Calculations on tricarbonyl(trimethylenemethane)ruthenium adsorbed on a full inhibitor layer of aniline (bound by aniline + OH* → C6H6N* + H2O; 2.7 per nm²), less one molecule per cell, on a-TiO2 (4.1 OH/nm²) (1.46 nm² cell, gas at 10 Pa) with transition-state theory on r²SCAN+rVV10 (remark: not checked against measurements; one patch of a glass that a learned potential made; with estimated vibrations) yield a log₁₀ of the equilibrium fractional surface coverage of the undissociated molecule at 250 °C, reactions excluded of -7.0.
With transition-state theory on HSE06-D3(BJ)//r²SCAN+rVV10, we obtain for dicarbonyl(cyclopentadienyl)cobalt adsorbed on a full inhibitor layer of bis(dimethylamino)dimethylsilane (bound by SiMe2(NMe2)2 + H* → SiC4H12N* + C2H7N; 0.7 per nm²) on methylated amorphous SiO2 (a model of SiOCH), with 2.8 Si-CH3 and 1.4 OH per nm² (1.45 nm² cell, gas at 10 Pa) (remark: not checked against measurements; one patch of a glass that a learned potential made; the slab may have a lower form; with estimated vibrations) a log₁₀ of the equilibrium fractional surface coverage of the undissociated molecule at 250 °C, reactions excluded of -8.1.
Calculations on trimethylaluminium adsorbed on a full inhibitor layer of bis(dimethylamino)dimethylsilane (bound by SiMe2(NMe2)2 + H* → SiC4H12N* + C2H7N; 1.8 per nm²), less one molecule per cell, on a-Al2O3 (7.2 OH/nm²) (1.11 nm² cell, gas at 10 Pa) with transition-state theory on rev-vdW-DF2//r²SCAN+rVV10 (remark: not checked against measurements; one patch of a glass that a learned potential made; the slab has a lower form; with estimated vibrations) yield a log₁₀ of the equilibrium fractional surface coverage of the undissociated molecule at 250 °C, reactions excluded of -0.5.
Calculations on HfI4 adsorbed on a full inhibitor layer of bis(dimethylamino)dimethylsilane (bound by SiMe2(NMe2)2 + H* → SiC4H12N* + C2H7N; 1.7 per nm²) on a-HfO2 (6.7 OH/nm²) (1.19 nm² cell, gas at 10 Pa) with transition-state theory on ωB97M-V//r²SCAN+rVV10 (remark: not checked against measurements; one patch of a glass that a learned potential made; with estimated vibrations) yield a log₁₀ of the equilibrium fractional surface coverage of the undissociated molecule at 250 °C, reactions excluded of -7.8.
Calculations on H2 adsorbed on amorphous Si3N4 surface with NH2 and NH densities of 4.3 and 4.3 nm⁻², respectively, bearing Mo(cht)(CO)2* formed from Mo(cht)(CO)3 by CO elimination (1.16 nm² cell, gas at 10 Pa) with transition-state theory on optB88-vdW//r²SCAN+rVV10 (remark: not checked against measurements; one patch of a glass that a learned potential made; the slab has a lower form) yield a log₁₀ of the equilibrium fractional surface coverage of the undissociated molecule at 250 °C, reactions excluded of -7.7.
With transition-state theory on rev-vdW-DF2//r²SCAN+rVV10, we obtain for bis(tert-butylimido)bis(dimethylamido)molybdenum adsorbed on a-Ta2O5 (4.7 OH/nm²) (1.27 nm² cell, gas at 10 Pa) (remark: not checked against measurements; a lower, reacted state exists; crowded by its periodic images; one patch of a glass that a learned potential made; the slab has a lower form) a log₁₀ of the equilibrium fractional surface coverage of the undissociated molecule at 250 °C, reactions excluded of -3.6.
Calculations on HfCl4 adsorbed on a full inhibitor layer of (dimethylamino)trimethylsilane (bound by SiMe3(NMe2) → SiC5H14N* + ½ H2; 1.8 per nm²) on clean (111) surface of platinum (1.67 nm² cell, gas at 10 Pa) with transition-state theory on rev-vdW-DF2//r²SCAN+rVV10 (remark: not checked against measurements; it binds more strongly between the inhibitors; rates may be too high at low temperature; with estimated vibrations) yield a log₁₀ of the equilibrium fractional surface coverage of the undissociated molecule at 250 °C, reactions excluded of -9.6.
Calculations on Mo(CO)6 adsorbed on a full inhibitor layer of butyl(dimethylamino)dimethylsilane (bound by SiMe2(nBu)(NMe2) → SiC8H20N* + ½ H2; 2.0 per nm²) on clean (110) surface of tungsten (1.48 nm² cell, gas at 10 Pa) with transition-state theory on rev-vdW-DF2//r²SCAN+rVV10 (remark: not checked against measurements; it binds more strongly between the inhibitors; with estimated vibrations) yield a log₁₀ of the equilibrium fractional surface coverage of the undissociated molecule at 250 °C, reactions excluded of -8.7.
Calculations on tricarbonyl(trimethylenemethane)ruthenium adsorbed on a full inhibitor layer of butanethiol (bound by BuSH + OH* → C4H9S* + H2O; 5.6 per nm²), less one molecule per cell, on Cu2O(100) slab with 5.6 bridge-bonded OH per nm² (native Cu oxide model) (1.43 nm² cell, gas at 10 Pa) with transition-state theory on r²SCAN+rVV10 (remark: not checked against measurements; with estimated vibrations) yield a log₁₀ of the equilibrium fractional surface coverage of the undissociated molecule at 250 °C, reactions excluded of -9.2.
Calculations on (cyclopentadienyl)tris(dimethylamido)hafnium adsorbed on a full inhibitor layer of acetic acid (bound by AcOH → C2H3O2* + ½ H2; 7.6 per nm²), less one molecule per cell, on clean (0001) surface of ruthenium (1.57 nm² cell, gas at 10 Pa) with transition-state theory on rev-vdW-DF2//r²SCAN+rVV10 (remark: not checked against measurements; with estimated vibrations) yield a log₁₀ of the equilibrium fractional surface coverage of the undissociated molecule at 250 °C, reactions excluded of -10.9.
With transition-state theory on r²SCAN+rVV10, we obtain for methanesulfonic acid adsorbed on clean (111) surface of copper (0.88 nm² cell, gas at 10 Pa) a log₁₀ of the equilibrium fractional surface coverage of the undissociated molecule at 250 °C, reactions excluded of -6.0.
Calculations on GaCl3 adsorbed on a full inhibitor layer of butanethiol (bound by BuSH → C4H9S* + ½ H2; 5.9 per nm²) on clean (110) surface of molybdenum (1.54 nm² cell, gas at 10 Pa) with transition-state theory on r²SCAN+rVV10 (remark: not checked against measurements; with estimated vibrations) yield a log₁₀ of the equilibrium fractional surface coverage of the undissociated molecule at 250 °C, reactions excluded of -8.8.
Calculations on aniline adsorbed on TiN(111) with a full monolayer of O at the next-layer N lattice sites and 1/3 ML H bonded to O (0.93 nm² cell, gas at 10 Pa) with transition-state theory on rev-vdW-DF2//r²SCAN+rVV10 (remark: not checked against measurements) yield a log₁₀ of the equilibrium fractional surface coverage of the undissociated molecule at 250 °C, reactions excluded of -5.6.
Calculations on tricarbonyl(trimethylenemethane)ruthenium adsorbed on a full inhibitor layer of acetic acid (bound by AcOH + OH* → C2H3O2* + H2O; 4.1 per nm²), less one molecule per cell, on amorphous MoO3 with 4.1 OH per nm² (a model of molybdenum's native oxide) (1.46 nm² cell, gas at 10 Pa) with transition-state theory on r²SCAN+rVV10 (remark: not checked against measurements; a structure isn't fully relaxed; one patch of a glass that a learned potential made; the reference layer relaxed to a lower form; with estimated vibrations) yield a log₁₀ of the equilibrium fractional surface coverage of the undissociated molecule at 250 °C, reactions excluded of -8.9.